| Formula | Symmetry | System | Theory | Computed Eg [eV] |
|---|---|---|---|---|
| Ta3Mo5 | Imm2 | pressure: 8 GPa | HSE06 | 0.00 |
| WRu2Pt | Amm2 | - | HSE03 | 0.00 |
| Pt7Cu | Fm-3m | ε_[111] = -1%, uniaxial | HSE06 | 0.00 |
| C9H8INO2S | P-1 | - | rVV10 | 2.56 |